Simulation summary

Q: What does r²SCAN give for trigonal SrZnO2 in P3121?
A: The r2SCAN work of adhesion to Ag(111) is 0.67 J/m2, the interface energy γ_int with the (111) face of silver from r²SCAN is 1.20 J/m2 and the W_ad/W_coh with Ag(111) (r2SCAN) is 0.37.

Q: What does r²SCAN give for trigonal BaMgO2 in P3121?
A: The r2SCAN work of adhesion to Ag(111) is 0.65 J/m2, the interface energy γ_int with the (111) face of silver from r²SCAN is 1.34 J/m2 and the W_ad/W_coh with Ag(111) (r2SCAN) is 0.36.